DFT results

Calculations on PdNiSi₂ in Pmm2 with DFT (r2SCAN) yield a calculated density of 7.176 g/cm^3, a nearest-neighbor distance averaged over all atoms of 2.355 angstrom, a length of lattice vector a of 3.194 angstrom, a unit-cell edge length b of 3.276 angstrom, a length of lattice vector c of 4.894 angstrom and a Pd-site bond length averaged over the 6 nearest neighbours of 2.477 angstrom.
With r²SCAN+D3(BJ), we obtain for Zr₃TiP₂S₄ in Pm a calculated density of 4.242 g/cm^3, a nearest-neighbor distance averaged over all atoms of 2.515 angstrom, a length of lattice vector a of 6.271 angstrom, a unit-cell edge length b of 3.624 angstrom, a length of lattice vector c of 9.061 angstrom and a ∠(a, c) of the conventional cell of 103.4 °.
Calculations on NbTiWSi₆ in P2 with DFT (r2SCAN) yield a calculated density of 6.535 g/cm^3, a nearest-neighbor distance averaged over all atoms of 2.531 angstrom, a length of lattice vector a of 4.708 angstrom, a unit-cell edge length b of 6.501 angstrom, a length of lattice vector c of 4.717 angstrom and a ∠(a, c) of the conventional cell of 119.8 °.
Calculations on MnTeF in P3m1 with r²SCAN+rVV10 (remark: not the ground state) yield a calculated density of 5.563 g/cm^3, a nearest-neighbor distance averaged over all atoms of 2.384 angstrom, a length of lattice vector a of 3.475 angstrom, a length of lattice vector c of 5.752 angstrom and a Te-site bond length averaged over the 3 nearest neighbours of 2.815 angstrom.
With hybrid DFT (HSE06), we obtain for cubic CsGeBr₃ in Pm-3m a calculated density of 4.284 g/cm^3, a nearest-neighbor distance averaged over all atoms of 3.014 angstrom, a length of lattice vector a of 5.568 angstrom and a Ge-site bond length averaged over the 6 nearest neighbours of 2.784 angstrom.
Calculations on Tl₂HfZrS₄Cl₂ in Pm with hybrid DFT (HSE06) yield a calculated density of 5.336 g/cm^3, a nearest-neighbor distance averaged over all atoms of 2.637 angstrom, a length of lattice vector a of 8.508 angstrom, a unit-cell edge length b of 3.721 angstrom, a length of lattice vector c of 8.916 angstrom and an average distance from Hf to its 6 nearest neighbors of 2.539 angstrom.
With hybrid DFT (HSE06), we obtain for Sr₂OS in R-3m a calculated density of 4.222 g/cm^3, a nearest-neighbor distance averaged over all atoms of 2.745 angstrom, a length of lattice vector a of 3.939 angstrom, a length of lattice vector c of 19.61 angstrom and a Sr-site bond length averaged over the 6 nearest neighbours of 2.805 angstrom.
With r²SCAN+D3(BJ), we obtain for Zr₂SnS₂Se₄ in P3m1 a calculated density of 5.087 g/cm^3, a nearest-neighbor distance averaged over all atoms of 2.640 angstrom, a length of lattice vector a of 3.752 angstrom, a length of lattice vector c of 18.24 angstrom and a Sn-site bond length averaged over the 6 nearest neighbours of 2.644 angstrom.
With DFT (r2SCAN), we obtain for GaAl₂BSb₄ in R3m a calculated density of 4.864 g/cm^3, a nearest-neighbor distance averaged over all atoms of 2.520 angstrom, a length of lattice vector a of 4.207 angstrom, a length of lattice vector c of 41.53 angstrom and an average distance from the Sb site to the atoms in its nearest-neighbour shell of 2.580 angstrom.
With DFT (r2SCAN), we obtain for TiCu₂Al in Fm-3m (biaxial ε_∥ = -0.8%, (001) plane) a calculated density of 6.297 g/cm^3, a nearest-neighbor distance averaged over all atoms of 2.586 angstrom, a minimum first-shell coordination distance d_min of Ti of 2.586 angstrom, a distance from titanium to the furthest atom in its first coordination sphere of 2.586 angstrom and a strain component in the direction normal to (001) of 1.205 %.
Calculations on In₃Al₂As₅ in R3m with DFT (r2SCAN) yield a calculated density of 4.906 g/cm^3, a nearest-neighbor distance averaged over all atoms of 2.538 angstrom, a length of lattice vector a of 4.194 angstrom, a length of lattice vector c of 51.52 angstrom and an As-site bond length averaged over the 4 nearest neighbours of 2.572 angstrom.
Calculations on BiSb₃S₄F₄ in Pm with r²SCAN+D3(BJ) yield a calculated density of 5.769 g/cm^3, a nearest-neighbor distance averaged over all atoms of 2.402 angstrom, a length of lattice vector a of 6.810 angstrom, a unit-cell edge length b of 3.809 angstrom, a length of lattice vector c of 8.637 angstrom and a ∠(a, c) of the conventional cell of 90.30 °.
With DFT (PBEsol), we obtain for ZnCd₃Se₄ in P-43m a calculated density of 5.613 g/cm^3, a nearest-neighbor distance averaged over all atoms of 2.523 angstrom, a length of lattice vector a of 5.968 angstrom and a Zn-site bond length averaged over the 4 nearest neighbours of 2.460 angstrom.
Calculations on AgSeF6 in Fm-3m with DFT (r2SCAN) yield a calculated density of 3.506 g/cm^3, a nearest-neighbor distance averaged over all atoms of 1.916 angstrom, a length of lattice vector a of 8.291 angstrom and a Se-site bond length averaged over the 6 nearest neighbours of 1.864 angstrom.
Calculations on Ca₂NH in P-3m1 with DFT (r2SCAN) yield a calculated density of 2.437 g/cm^3, a nearest-neighbor distance averaged over all atoms of 2.463 angstrom, a length of lattice vector a of 3.490 angstrom, a length of lattice vector c of 6.146 angstrom and a Ca-site bond length averaged over the 6 nearest neighbours of 2.543 angstrom.
Calculations on BaSrNi2Ru2Ge4 in C222 with DFT (r2SCAN) yield a calculated density of 6.999 g/cm^3, a nearest-neighbor distance averaged over all atoms of 2.583 angstrom, a length of lattice vector a of 5.754 angstrom, a unit-cell edge length b of 11.96 angstrom, a length of lattice vector c of 5.755 angstrom and a Sr-site bond length averaged over the 16 nearest neighbours of 3.487 angstrom.
Calculations on Fr2MgTe2 in Ibam with DFT (r2SCAN) yield a calculated density of 5.084 g/cm^3, a nearest-neighbor distance averaged over all atoms of 3.282 angstrom, a length of lattice vector a of 8.193 angstrom, a unit-cell edge length b of 15.71 angstrom, a length of lattice vector c of 7.362 angstrom and a Mg-site bond length averaged over the 4 nearest neighbours of 2.832 angstrom.
Calculations on Mg₂CdZn₂Se₅ in R3m with DFT (r2SCAN) yield a calculated density of 4.503 g/cm^3, a nearest-neighbor distance averaged over all atoms of 2.516 angstrom, a length of lattice vector a of 4.146 angstrom, a length of lattice vector c of 51.04 angstrom and a Se-site bond length averaged over the 4 nearest neighbours of 2.545 angstrom.
With DFT (r2SCAN), we obtain for NbRu₅Si₄ in P4/mmm a calculated density of 9.078 g/cm^3, a nearest-neighbor distance averaged over all atoms of 2.511 angstrom, a length of lattice vector a of 2.911 angstrom, a length of lattice vector c of 15.34 angstrom and a Nb-site bond length averaged over the 14 nearest neighbours of 2.898 angstrom.
With DFT (r2SCAN), we obtain for SnCd3Te4 in I-42m a calculated density of 5.287 g/cm^3, a nearest-neighbor distance averaged over all atoms of 2.879 angstrom, a length of lattice vector a of 6.727 angstrom, a length of lattice vector c of 13.41 angstrom and a Sn-site bond length averaged over the 4 nearest neighbours of 3.089 angstrom.
Calculations on LuCoSi in P4/nmm with DFT (PBEsol) yield a calculated density of 9.154 g/cm^3, a nearest-neighbor distance averaged over all atoms of 2.481 angstrom, a length of lattice vector a of 3.830 angstrom, a length of lattice vector c of 6.479 angstrom and a Lu-site bond length averaged over the 8 nearest neighbours of 2.836 angstrom.
With DFT (r2SCAN), we obtain for SrHfF₆ in Fm-3m a calculated density of 3.659 g/cm^3, a nearest-neighbor distance averaged over all atoms of 2.054 angstrom, a length of lattice vector a of 8.837 angstrom and a Hf-site bond length averaged over the 6 nearest neighbours of 2.003 angstrom.
With DFT (r2SCAN), we obtain for Zn₂STe in P-4m2 a calculated density of 5.057 g/cm^3, a nearest-neighbor distance averaged over all atoms of 2.445 angstrom, a length of lattice vector a of 4.081 angstrom, a length of lattice vector c of 5.727 angstrom and a Zn-site bond length averaged over the 2 nearest neighbours of 2.394 angstrom.
In the lab, BaSnO3 (Pm-3m) shows a density of 7.24 g/cm³. With DFT (PBEsol), we obtain for BaSnO₃ in Cmcm a calculated density of 6.928 g/cm^3, a nearest-neighbor distance averaged over all atoms of 2.210 angstrom, a length of lattice vector a of 5.887 angstrom, a unit-cell edge length b of 10.19 angstrom, a length of lattice vector c of 14.57 angstrom and a Sn-site bond length averaged over the 6 nearest neighbours of 2.064 angstrom.
Calculations on C₅Ge₂Si₃ in R3m with DFT (r2SCAN) yield a calculated density of 4.295 g/cm^3, a nearest-neighbor distance averaged over all atoms of 1.811 angstrom, a length of lattice vector a of 2.727 angstrom, a length of lattice vector c of 52.15 angstrom and a C-site bond length averaged over the 4 nearest neighbours of 1.745 angstrom.
Calculations on In₂P₂S₂Te₅Se in P1 with DFT (r2SCAN) yield a calculated density of 4.532 g/cm^3, a nearest-neighbor distance averaged over all atoms of 2.329 angstrom, a length of lattice vector a of 6.650 angstrom, a unit-cell edge length b of 6.794 angstrom, a length of lattice vector c of 8.766 angstrom and a mean nearest-neighbor distance d_NN(Se) of 2.241 angstrom.
Calculations on BaIn₂PbCl₆ in R3 with DFT (PBEsol) yield a calculated density of 3.840 g/cm^3, a nearest-neighbor distance averaged over all atoms of 2.925 angstrom, a length of lattice vector a of 7.872 angstrom and a Ba-site bond length averaged over the 6 nearest neighbours of 3.023 angstrom.
With DFT (r2SCAN), we obtain for Hg₂Ga₂O₅ in R3m a calculated density of 8.934 g/cm^3, a nearest-neighbor distance averaged over all atoms of 2.045 angstrom, a length of lattice vector a of 3.244 angstrom, a length of lattice vector c of 37.96 angstrom and a Hg-site bond length averaged over the 4 nearest neighbours of 2.227 angstrom.
As measured, SnF4 (tetragonal, I4/mmm) has a density of 4.78 g/cm³ (298 K). Calculations on SnF₄ in I-43m with HSE06+D3 yield a calculated density of 4.676 g/cm^3, a nearest-neighbor distance averaged over all atoms of 1.907 angstrom and a Sn-site bond length averaged over the 4 nearest neighbours of 1.907 angstrom.
With DFT (r2SCAN), we obtain for Fr₅HBr₄ in I4/m a calculated density of 4.854 g/cm^3, a nearest-neighbor distance averaged over all atoms of 3.524 angstrom, a length of lattice vector a of 11.54 angstrom, a length of lattice vector c of 7.376 angstrom and a Br-site bond length averaged over the 6 nearest neighbours of 3.709 angstrom.
Calculations on Ba₂SrZn₃O₆ in C2 with DFT (r2SCAN) yield a calculated density of 5.587 g/cm^3, a nearest-neighbor distance averaged over all atoms of 2.086 angstrom, a length of lattice vector a of 10.06 angstrom, a unit-cell edge length b of 5.838 angstrom, a length of lattice vector c of 6.625 angstrom and a ∠(a, c) of the conventional cell of 91.38 °.
Calculations on Ca₂Ge₂PAs₃ in C2 with DFT (PBEsol) yield a calculated density of 4.136 g/cm^3, a nearest-neighbor distance averaged over all atoms of 2.479 angstrom, a length of lattice vector a of 10.52 angstrom, a unit-cell edge length b of 6.855 angstrom, a length of lattice vector c of 6.866 angstrom and a ∠(a, c) of the conventional cell of 128.7 °.